Relaxed structures from a DFT study of Ar at the coincidence interface of Mo(110) with Al-terminated α-Al2O3(0001)

They can include metastable forms and reference structures, such as a clean host or a free molecule. Learned potentials proposed many of the starting structures, and made any amorphous part.

A periodic cell (Al32ArMo70O48), relaxed in r2SCAN with the first 27 atoms held:
151
Lattice="6.3667 5.1451 0 -5.4572 7.7176 0 0.1768 0.0924 24.0714" pbc="T T T"
O 5.239 6.445 20.442
O 1.099 3.025 20.467
O 3.167 4.872 20.519
O 0.704 5.77 20.513
O -1.648 6.896 20.548
O 0.429 8.667 20.546
O -2.083 9.647 20.523
O 0.149 11.355 20.457
O -1.373 4.248 20.568
O 2.981 7.551 20.59
O -4.165 8.044 20.561
O 2.474 10.257 20.609
Al -0.515 2.808 21.089
Al 4.003 3.462 21.083
Al -3.272 6.664 21.111
Al 1.34 7.282 21.09
Mo -1.256 5.036 23.339
Mo 3.264 7.663 23.337
Mo 2.335 2.534 23.378
Mo 1.412 5.126 23.393
Mo -4.881 7.73 23.399
Mo 2.358 10.253 23.37
Mo 4.191 5.142 23.454
Mo -2.11 7.685 23.47
Mo -0.348 10.283 23.501
Mo 0.545 7.733 23.584
Mo -0.367 2.527 23.663
Mo 1.308 1.136 1.5
Mo -2.377 3.735 1.479
Mo 3.083 3.72 1.467
Mo 0.391 3.751 1.53
Mo -3.25 6.293 1.458
Mo -0.542 6.279 1.512
Mo 2.195 6.306 1.482
Mo 4.892 6.269 1.55
Mo -1.458 8.889 1.528
Mo 1.313 8.875 1.522
Mo 0.395 11.444 1.476
Mo -0.53 2.427 3.718
Mo 2.195 2.421 3.724
Mo -1.449 4.993 3.71
Mo 1.29 4.992 3.72
Mo 4.014 4.991 3.713
Mo -5.069 7.565 3.719
Mo -2.345 7.563 3.726
Mo 0.379 7.563 3.723
Mo 3.102 7.572 3.729
Mo -0.535 10.144 3.714
Mo 2.2 10.142 3.718
Mo 1.282 1.12 5.917
Mo -2.345 3.684 5.925
Mo 0.376 3.7 5.934
Mo 3.115 3.696 5.942
Mo -3.247 6.259 5.928
Mo -0.519 6.27 5.937
Mo 2.192 6.265 5.929
Mo 4.915 6.259 5.926
Mo -1.45 8.834 5.931
Mo 1.277 8.833 5.942
Mo 0.387 11.396 5.919
Mo -0.537 2.397 8.126
Mo 2.207 2.399 8.145
Mo 4 4.954 8.105
Mo -5.089 7.524 8.097
Mo -2.332 7.526 8.139
Mo 0.385 7.543 8.139
Mo 3.087 7.534 8.147
Mo 2.218 10.081 8.113
Mo -1.43 4.965 8.156
Mo 1.29 4.981 8.16
Mo -0.527 10.095 8.15
Mo 0.495 11.293 10.139
Mo 1.236 1.038 10.258
Mo -2.361 3.66 10.328
Mo 2.164 6.232 10.341
Mo 4.881 6.284 10.284
Mo 3.029 3.615 10.379
Mo 0.416 3.657 10.365
Mo -3.197 6.274 10.363
Mo -0.511 6.259 10.416
Mo -1.446 8.793 10.402
Mo 1.314 8.792 10.459
Mo -0.568 2.338 12.248
Ar 4.89 4.049 12.19
Mo 2.043 1.914 12.309
Mo -1.43 4.884 12.358
Mo 2.401 10.323 12.376
Al 2.911 7.708 12.845
Al 1.616 4.722 13.115
Al -0.949 8.518 13.264
O 2.279 6.261 13.912
O 4.407 7.68 13.906
O 0.455 1.695 14.036
O 2.473 3.343 13.998
O 0.016 4.487 13.986
O -2.275 5.602 14.038
O -2.658 8.428 13.989
O 1.906 8.842 13.99
O 1.646 11.605 14.017
O -0.242 7.121 14.07
O -0.421 9.987 14.144
O 4.559 5.113 14.235
Al 6.202 5.267 14.727
Al -3.164 6.841 14.909
Al -0.561 3.011 14.995
Al 4.031 3.539 14.958
Al 1.249 7.42 14.987
Al -0.814 5.733 15.243
Al 1.071 10.108 15.234
Al 1.964 1.925 15.272
Al 3.684 6.261 15.31
O -4.212 8.016 15.994
O 5.336 6.584 16.125
O 0.886 3.111 16.195
O -1.367 4.108 16.173
O 3.17 4.707 16.215
O 0.747 6.013 16.18
O -1.857 6.995 16.222
O 2.742 7.564 16.191
O 0.502 8.591 16.229
O -1.974 9.91 16.222
O 2.589 10.531 16.215
O 0.097 11.537 16.152
Al 1.591 4.639 17.082
Al -1.115 8.498 17.092
Al 3.418 9.104 17.062
Al 6.184 5.263 17.242
Al -0.438 2.9 17.608
Al 4.059 3.518 17.582
Al -3.138 6.646 17.611
Al 1.348 7.374 17.59
O 0.412 1.471 18.337
O 2.462 3.393 18.376
O 0.214 4.425 18.36
O 4.761 5.034 18.364
O -2.321 5.292 18.417
O 2.217 5.986 18.375
O -0.271 7.247 18.391
O 4.305 7.891 18.364
O -2.541 8.249 18.352
O 2.049 8.895 18.398
O -0.518 9.828 18.357
O 1.599 11.768 18.386
Al 1.912 1.773 19.409
Al -0.788 5.651 19.441
Al 3.75 6.296 19.405
Al 1 10.098 19.438
Al 1.649 4.526 19.65
Al 6.158 5.142 19.716
Al -1.108 8.386 19.689
Al 3.475 9.049 19.691

A slab (Al32ArMo70O48), relaxed in r2SCAN with the first 27 atoms held:
151
Lattice="6.3667 5.1451 0 -5.4572 7.7176 0 0 0 35.6" pbc="T T F"
O 1.099 3.025 13.116
O 5.239 6.445 13.091
O 0.149 11.355 13.106
O -1.373 4.248 13.217
O 3.167 4.872 13.168
O 0.704 5.77 13.162
O -1.648 6.896 13.197
O 2.981 7.551 13.239
O -4.165 8.044 13.21
O 0.429 8.667 13.195
O -2.083 9.647 13.171
O 2.474 10.257 13.258
Al -0.515 2.808 13.738
Al 4.003 3.462 13.732
Al 1.34 7.282 13.739
Al -3.272 6.664 13.76
Mo 2.335 2.534 16.026
Mo -1.256 5.036 15.988
Mo 1.412 5.126 16.042
Mo -4.881 7.73 16.048
Mo 3.264 7.663 15.986
Mo 2.358 10.253 16.019
Mo 4.191 5.142 16.103
Mo -2.11 7.685 16.119
Mo 0.545 7.733 16.233
Mo -0.348 10.283 16.15
Mo -0.367 2.527 16.312
Al 1.685 4.624 6.51
Al 6.235 5.263 6.5
Al -1.048 8.481 6.503
Al 3.499 9.127 6.514
O 2.569 3.195 6.646
O 0.497 1.675 6.664
O 0.028 4.401 6.686
O 4.578 5.042 6.675
O -2.232 5.535 6.676
O 2.314 6.181 6.669
O -0.164 7.057 6.665
O 4.385 7.702 6.652
O -2.702 8.254 6.683
O 1.844 8.899 6.693
O -0.41 10.032 6.669
O 1.659 11.553 6.659
Al 4.071 3.538 7.548
Al -0.478 2.894 7.553
Al -3.207 6.753 7.562
Al 1.34 7.395 7.565
Al 1.954 1.799 7.814
Al -0.776 5.657 7.825
Al 3.773 6.303 7.813
Al 1.044 10.157 7.826
O 0.932 3.06 8.835
O -1.36 4.055 8.811
O 3.187 4.698 8.788
O 0.764 5.971 8.831
O 5.309 6.617 8.82
O -4.088 7.906 8.801
O 0.462 8.551 8.822
O -1.965 9.823 8.826
O 2.582 10.464 8.842
O 0.022 11.415 8.839
O -1.801 6.913 8.855
O 2.75 7.563 8.852
Al 1.613 4.587 9.694
Al 6.154 5.235 9.693
Al -1.127 8.442 9.715
Al 3.43 9.084 9.72
Al -0.458 2.836 10.157
Al 4.092 3.468 10.153
Al -3.196 6.685 10.169
Al 1.35 7.338 10.168
O 0.399 1.43 10.992
O 2.493 3.373 11.015
O 0.218 4.382 11.002
O 4.761 5.015 10.982
O 2.218 5.961 11.027
O -0.249 7.217 11.05
O 4.309 7.889 11.043
O -2.524 8.224 11.027
O -0.529 9.782 11.023
O 1.581 11.708 11.044
O -2.349 5.306 11.06
O 2.038 8.868 11.052
Al 1.915 1.78 11.989
Al -0.788 5.644 12.014
Al 3.77 6.29 11.987
Al 1.005 10.122 12.015
Al 1.652 4.527 12.254
Al 6.171 5.154 12.259
Al -1.102 8.386 12.297
Al 3.473 9.05 12.307
Mo 1.486 1.242 18.242
Mo -2.201 3.845 18.224
Mo 3.26 3.831 18.205
Mo -3.076 6.401 18.2
Mo 2.371 6.41 18.225
Mo 0.568 11.549 18.218
Mo 0.563 3.854 18.264
Mo -0.366 6.392 18.251
Mo 5.072 6.381 18.287
Mo -1.284 8.999 18.266
Mo 1.491 8.979 18.256
Mo -0.356 2.547 20.478
Mo 2.371 2.544 20.484
Mo -1.277 5.117 20.468
Mo 1.462 5.115 20.475
Mo 4.188 5.115 20.476
Mo -4.898 7.69 20.479
Mo -2.175 7.687 20.485
Mo 0.553 7.69 20.484
Mo 3.278 7.696 20.485
Mo -0.36 10.268 20.466
Mo 2.37 10.27 20.477
Mo 1.453 1.253 22.701
Mo -2.178 3.827 22.701
Mo 0.549 3.836 22.703
Mo 3.29 3.832 22.709
Mo -3.081 6.406 22.704
Mo -0.352 6.41 22.704
Mo 2.369 6.402 22.7
Mo 5.095 6.397 22.706
Mo -1.279 8.981 22.715
Mo 1.451 8.979 22.714
Mo 0.562 11.541 22.713
Mo -0.354 2.544 24.923
Mo 2.362 2.55 24.942
Mo -1.273 5.118 24.924
Mo 1.474 5.139 24.938
Mo 4.19 5.112 24.904
Mo -4.918 7.673 24.933
Mo -2.166 7.705 24.933
Mo 0.548 7.694 24.906
Mo 3.266 7.667 24.939
Mo 2.378 10.257 24.942
Mo -0.358 10.263 24.966
Mo 3.259 3.815 27.145
Mo -0.394 6.399 27.119
Mo 2.368 6.404 27.07
Mo 5.132 6.409 27.119
Mo -1.268 8.957 27.124
Mo 0.548 11.562 27.118
Mo 1.486 1.256 27.183
Mo -2.178 3.803 27.167
Mo 0.553 3.855 27.172
Mo -3.114 6.405 27.189
Mo 1.484 8.99 27.152
Mo 2.24 2.563 29.05
Mo -0.308 2.602 29.091
Mo -1.321 5.056 29.093
Mo 2.512 10.233 29.067
Ar 0.882 11.051 31.383

A slab (Al32ArMo70O48), relaxed in r2SCAN with the first 27 atoms held:
151
Lattice="6.3667 5.1451 0 -5.4572 7.7176 0 0 0 35.6" pbc="T T F"
O 1.099 3.025 13.116
O 5.239 6.445 13.091
O 0.149 11.355 13.106
O -1.373 4.248 13.217
O 3.167 4.872 13.168
O 0.704 5.77 13.162
O -1.648 6.896 13.197
O 2.981 7.551 13.239
O -4.165 8.044 13.21
O 0.429 8.667 13.195
O -2.083 9.647 13.171
O 2.474 10.257 13.258
Al -0.515 2.808 13.738
Al 4.003 3.462 13.732
Al 1.34 7.282 13.739
Al -3.272 6.664 13.76
Mo 2.335 2.534 16.026
Mo -1.256 5.036 15.988
Mo 1.412 5.126 16.042
Mo -4.881 7.73 16.048
Mo 3.264 7.663 15.986
Mo 2.358 10.253 16.019
Mo 4.191 5.142 16.103
Mo -2.11 7.685 16.119
Mo 0.545 7.733 16.233
Mo -0.348 10.283 16.15
Mo -0.367 2.527 16.312
Al 1.685 4.624 6.51
Al 6.235 5.263 6.5
Al -1.048 8.481 6.503
Al 3.499 9.127 6.514
O 2.569 3.195 6.646
O 0.497 1.675 6.664
O 0.028 4.401 6.686
O 4.578 5.042 6.675
O -2.232 5.535 6.676
O 2.314 6.181 6.669
O -0.164 7.057 6.665
O 4.385 7.702 6.652
O -2.702 8.254 6.683
O 1.844 8.899 6.693
O -0.41 10.032 6.669
O 1.659 11.553 6.659
Al 4.071 3.538 7.548
Al -0.478 2.894 7.553
Al -3.207 6.753 7.562
Al 1.34 7.395 7.565
Al 1.954 1.799 7.814
Al -0.776 5.657 7.825
Al 3.773 6.303 7.813
Al 1.044 10.157 7.826
O 0.932 3.06 8.835
O -1.36 4.055 8.811
O 3.187 4.698 8.788
O 0.764 5.971 8.831
O 5.309 6.617 8.82
O -4.088 7.906 8.801
O 0.462 8.551 8.822
O -1.965 9.823 8.826
O 2.582 10.464 8.842
O 0.022 11.415 8.839
O -1.801 6.913 8.855
O 2.75 7.563 8.852
Al 1.613 4.587 9.694
Al 6.154 5.235 9.693
Al -1.126 8.442 9.715
Al 3.43 9.084 9.72
Al -0.458 2.836 10.157
Al 4.092 3.468 10.153
Al -3.196 6.685 10.169
Al 1.35 7.338 10.168
O 0.399 1.43 10.992
O 2.493 3.373 11.015
O 0.218 4.381 11.002
O 4.761 5.015 10.982
O 2.218 5.961 11.027
O -0.249 7.217 11.05
O 4.309 7.889 11.043
O -2.524 8.224 11.027
O -0.529 9.782 11.023
O 1.581 11.708 11.044
O -2.349 5.306 11.06
O 2.038 8.868 11.052
Al 1.915 1.78 11.989
Al -0.788 5.644 12.014
Al 3.77 6.29 11.987
Al 1.005 10.122 12.015
Al 1.652 4.527 12.254
Al 6.171 5.154 12.259
Al -1.102 8.386 12.297
Al 3.473 9.05 12.307
Mo 1.486 1.243 18.242
Mo -2.201 3.845 18.224
Mo 3.26 3.831 18.205
Mo -3.075 6.401 18.2
Mo 2.372 6.41 18.225
Mo 0.568 11.549 18.218
Mo 0.563 3.854 18.264
Mo -0.366 6.393 18.251
Mo 5.072 6.381 18.287
Mo -1.283 9 18.266
Mo 1.491 8.98 18.256
Mo -0.356 2.547 20.478
Mo 2.372 2.545 20.484
Mo -1.276 5.118 20.468
Mo 1.462 5.116 20.475
Mo 4.189 5.115 20.476
Mo -4.897 7.69 20.479
Mo -2.175 7.688 20.485
Mo 0.553 7.69 20.484
Mo 3.278 7.697 20.485
Mo -0.36 10.269 20.466
Mo 2.37 10.27 20.476
Mo 1.453 1.254 22.702
Mo -2.177 3.828 22.701
Mo 0.55 3.837 22.703
Mo 3.291 3.833 22.709
Mo -3.08 6.407 22.704
Mo -0.351 6.411 22.703
Mo 2.369 6.403 22.699
Mo 5.096 6.398 22.706
Mo -1.279 8.982 22.715
Mo 1.451 8.98 22.714
Mo 0.563 11.543 22.712
Mo -0.353 2.546 24.926
Mo 2.363 2.552 24.942
Mo -1.272 5.118 24.926
Mo 1.475 5.141 24.938
Mo 4.193 5.113 24.903
Mo -4.918 7.675 24.932
Mo -2.165 7.706 24.932
Mo 0.548 7.695 24.904
Mo 3.267 7.669 24.94
Mo 2.378 10.258 24.94
Mo -0.358 10.265 24.965
Mo 3.26 3.816 27.146
Mo -0.393 6.399 27.121
Mo 2.369 6.406 27.067
Mo 5.135 6.412 27.123
Mo -1.265 8.959 27.126
Mo 1.482 8.99 27.148
Mo 0.549 11.564 27.122
Mo 1.488 1.257 27.183
Mo -2.178 3.805 27.172
Mo 0.554 3.857 27.175
Mo -3.112 6.405 27.183
Mo 2.248 2.561 29.049
Mo -0.304 2.602 29.093
Mo -1.323 5.063 29.097
Mo 2.5 10.244 29.051
Ar 1.329 6.421 31.47

A slab (Al32ArMo70O48), relaxed in r2SCAN with the first 27 atoms held:
151
Lattice="6.3667 5.1451 0 -5.4572 7.7176 0 0 0 35.6" pbc="T T F"
O 1.099 3.025 13.116
O 5.239 6.445 13.091
O 0.149 11.355 13.106
O -1.373 4.248 13.217
O 3.167 4.872 13.168
O 0.704 5.77 13.162
O -1.648 6.896 13.197
O 2.981 7.551 13.239
O -4.165 8.044 13.21
O 0.429 8.667 13.195
O -2.083 9.647 13.171
O 2.474 10.257 13.258
Al -0.515 2.808 13.738
Al 4.003 3.462 13.732
Al 1.34 7.282 13.739
Al -3.272 6.664 13.76
Mo 2.335 2.534 16.026
Mo -1.256 5.036 15.988
Mo 1.412 5.126 16.042
Mo -4.881 7.73 16.048
Mo 3.264 7.663 15.986
Mo 2.358 10.253 16.019
Mo 4.191 5.142 16.103
Mo -2.11 7.685 16.119
Mo 0.545 7.733 16.233
Mo -0.348 10.283 16.15
Mo -0.367 2.527 16.312
Al 1.685 4.624 6.51
Al 6.235 5.263 6.5
Al -1.048 8.481 6.503
Al 3.499 9.127 6.514
O 2.569 3.195 6.646
O 0.497 1.675 6.664
O 0.028 4.401 6.686
O 4.578 5.042 6.675
O -2.232 5.535 6.676
O 2.314 6.181 6.669
O -0.164 7.057 6.665
O 4.385 7.702 6.652
O -2.702 8.254 6.683
O 1.844 8.899 6.694
O -0.41 10.032 6.669
O 1.659 11.553 6.659
Al 4.071 3.538 7.548
Al -0.478 2.894 7.553
Al -3.207 6.753 7.563
Al 1.34 7.395 7.566
Al 1.954 1.799 7.814
Al -0.776 5.657 7.825
Al 3.773 6.303 7.813
Al 1.044 10.157 7.826
O 0.932 3.06 8.835
O -1.36 4.055 8.811
O 3.187 4.698 8.788
O 0.764 5.971 8.831
O 5.309 6.617 8.82
O -4.088 7.906 8.801
O 0.462 8.551 8.822
O -1.965 9.823 8.826
O 2.582 10.464 8.842
O 0.022 11.415 8.839
O -1.8 6.913 8.855
O 2.75 7.563 8.853
Al 1.613 4.588 9.694
Al 6.155 5.235 9.693
Al -1.126 8.442 9.715
Al 3.43 9.085 9.72
Al -0.458 2.836 10.157
Al 4.092 3.468 10.153
Al -3.196 6.685 10.169
Al 1.35 7.338 10.168
O 0.399 1.43 10.992
O 2.493 3.373 11.015
O 0.218 4.381 11.002
O 4.761 5.015 10.982
O 2.218 5.961 11.027
O -0.249 7.217 11.05
O 4.309 7.889 11.043
O -2.524 8.224 11.027
O -0.529 9.782 11.023
O 1.581 11.708 11.044
O -2.349 5.306 11.06
O 2.038 8.868 11.052
Al 1.915 1.78 11.99
Al -0.788 5.644 12.014
Al 3.77 6.29 11.987
Al 1.005 10.122 12.015
Al 1.652 4.527 12.254
Al 6.171 5.154 12.259
Al -1.102 8.386 12.297
Al 3.473 9.05 12.307
Mo 1.486 1.243 18.242
Mo -2.201 3.845 18.224
Mo 3.26 3.831 18.205
Mo -3.075 6.402 18.2
Mo 2.372 6.41 18.225
Mo 0.568 11.55 18.218
Mo 0.563 3.855 18.264
Mo -0.366 6.393 18.251
Mo 5.072 6.382 18.287
Mo -1.283 9 18.266
Mo 1.491 8.98 18.256
Mo -0.356 2.548 20.478
Mo 2.372 2.546 20.484
Mo -1.276 5.118 20.468
Mo 1.462 5.116 20.475
Mo 4.189 5.116 20.476
Mo -4.897 7.691 20.479
Mo -2.175 7.688 20.485
Mo 0.553 7.691 20.484
Mo 3.279 7.697 20.485
Mo -0.36 10.269 20.466
Mo 2.37 10.271 20.476
Mo 1.454 1.255 22.702
Mo -2.177 3.828 22.702
Mo 0.55 3.838 22.703
Mo 3.291 3.834 22.709
Mo -3.08 6.408 22.703
Mo -0.351 6.412 22.703
Mo 2.37 6.403 22.699
Mo 5.096 6.399 22.706
Mo -1.279 8.983 22.715
Mo 1.451 8.981 22.713
Mo 0.563 11.543 22.712
Mo -0.353 2.547 24.927
Mo 2.363 2.553 24.942
Mo -1.272 5.118 24.926
Mo 1.475 5.142 24.938
Mo 4.193 5.114 24.903
Mo -4.917 7.676 24.932
Mo -2.164 7.707 24.933
Mo 0.548 7.695 24.904
Mo 3.267 7.669 24.94
Mo 2.378 10.259 24.939
Mo -0.358 10.266 24.965
Mo 3.261 3.817 27.145
Mo -0.393 6.398 27.122
Mo 2.37 6.406 27.067
Mo 5.136 6.413 27.122
Mo -1.265 8.96 27.126
Mo 1.481 8.992 27.147
Mo 0.549 11.565 27.123
Mo 1.488 1.258 27.183
Mo -2.178 3.806 27.174
Mo 0.554 3.858 27.175
Mo -3.112 6.406 27.183
Mo 2.248 2.565 29.05
Mo 2.495 10.246 29.048
Mo -0.303 2.604 29.095
Mo -1.32 5.06 29.095
Ar 2.354 6.402 31.335

A slab (Al32ArMo69O48), relaxed in r2SCAN with the first 27 atoms held:
150
Lattice="6.3667 5.1451 0 -5.4572 7.7176 0 0 0 35.6" pbc="T T F"
O 1.099 3.025 13.116
O 5.239 6.445 13.091
O 0.149 11.355 13.106
O -1.373 4.248 13.217
O 3.167 4.872 13.168
O 0.704 5.77 13.162
O -1.648 6.896 13.197
O 2.981 7.551 13.239
O -4.165 8.044 13.21
O 0.429 8.667 13.195
O -2.083 9.647 13.171
O 2.474 10.257 13.258
Al -0.515 2.808 13.738
Al 4.003 3.462 13.732
Al 1.34 7.282 13.739
Al -3.272 6.664 13.76
Mo 2.335 2.534 16.026
Mo -1.256 5.036 15.988
Mo 1.412 5.126 16.042
Mo -4.881 7.73 16.048
Mo 3.264 7.663 15.986
Mo 2.358 10.253 16.019
Mo 4.191 5.142 16.103
Mo -2.11 7.685 16.119
Mo 0.545 7.733 16.233
Mo -0.348 10.283 16.15
Mo -0.367 2.527 16.312
Al 1.685 4.624 6.51
Al 6.234 5.263 6.5
Al -1.048 8.481 6.503
Al 3.499 9.127 6.514
O 2.569 3.195 6.646
O 0.497 1.675 6.664
O 0.028 4.401 6.686
O 4.578 5.042 6.675
O -2.232 5.535 6.676
O 2.314 6.181 6.669
O -0.164 7.057 6.665
O 4.385 7.702 6.653
O -2.702 8.254 6.683
O 1.844 8.899 6.693
O -0.41 10.032 6.669
O 1.659 11.553 6.659
Al 4.071 3.538 7.548
Al -0.478 2.894 7.553
Al -3.207 6.753 7.563
Al 1.34 7.395 7.565
Al 1.954 1.799 7.814
Al -0.776 5.657 7.825
Al 3.773 6.303 7.813
Al 1.044 10.157 7.826
O 0.932 3.06 8.835
O -1.36 4.055 8.811
O 3.187 4.698 8.788
O 0.764 5.972 8.831
O 5.309 6.617 8.82
O -4.088 7.907 8.801
O 0.462 8.551 8.822
O -1.965 9.823 8.826
O 2.582 10.464 8.842
O 0.022 11.415 8.839
O -1.801 6.913 8.855
O 2.75 7.563 8.853
Al 1.613 4.588 9.694
Al 6.154 5.235 9.693
Al -1.127 8.442 9.715
Al 3.43 9.085 9.72
Al -0.458 2.836 10.157
Al 4.092 3.468 10.153
Al -3.196 6.686 10.169
Al 1.35 7.338 10.168
O 0.399 1.43 10.992
O 2.493 3.373 11.015
O 0.218 4.381 11.002
O 4.761 5.015 10.982
O 2.218 5.961 11.027
O -0.249 7.217 11.05
O 4.309 7.889 11.043
O -2.524 8.224 11.027
O -0.529 9.782 11.023
O 1.581 11.708 11.044
O -2.349 5.306 11.06
O 2.038 8.868 11.052
Al 1.915 1.78 11.989
Al -0.788 5.644 12.014
Al 3.77 6.29 11.987
Al 1.005 10.122 12.015
Al 1.652 4.528 12.254
Al 6.171 5.154 12.259
Al -1.102 8.386 12.297
Al 3.473 9.05 12.307
Mo 1.483 1.241 18.245
Mo -2.201 3.841 18.228
Mo 3.261 3.829 18.205
Mo -3.077 6.398 18.199
Mo 2.372 6.408 18.223
Mo 0.567 11.548 18.218
Mo 0.565 3.855 18.263
Mo -0.368 6.389 18.251
Mo 5.073 6.38 18.287
Mo -1.286 8.996 18.264
Mo 1.489 8.977 18.256
Mo -0.361 2.539 20.483
Mo 2.369 2.541 20.482
Mo -1.277 5.112 20.468
Mo 1.459 5.108 20.477
Mo 4.186 5.115 20.473
Mo -4.897 7.685 20.476
Mo -2.176 7.685 20.485
Mo 0.553 7.687 20.484
Mo 3.276 7.693 20.485
Mo -0.359 10.269 20.47
Mo 2.373 10.267 20.475
Mo 1.453 1.256 22.708
Mo -2.182 3.823 22.702
Mo 0.55 3.831 22.706
Mo 3.287 3.827 22.715
Mo -3.088 6.402 22.705
Mo -0.354 6.406 22.705
Mo 2.372 6.39 22.708
Mo 5.103 6.394 22.7
Mo -1.282 8.975 22.71
Mo 1.45 8.972 22.708
Mo 0.553 11.538 22.705
Mo -0.361 2.536 24.937
Mo -1.277 5.112 24.928
Mo 1.464 5.13 24.936
Mo 4.19 5.087 24.928
Mo -2.166 7.707 24.93
Mo 0.545 7.687 24.896
Mo 3.267 7.656 24.928
Mo -0.354 10.251 24.947
Mo 2.37 10.259 24.928
Mo 2.366 2.548 24.955
Mo -4.91 7.686 24.95
Mo 3.334 3.82 27.087
Mo -0.392 6.37 27.111
Mo 2.364 6.374 27.054
Mo 5.118 6.435 27.148
Mo -1.294 8.969 27.072
Mo 1.479 8.975 27.124
Mo 0.545 11.56 27.141
Mo 1.465 1.27 27.176
Mo -2.204 3.8 27.165
Mo 0.585 3.806 27.183
Mo -3.13 6.433 27.182
Mo -0.382 2.64 29.045
Mo 2.446 10.251 29.023
Mo -1.333 5.034 29.071
Ar 2.222 6.388 31.302
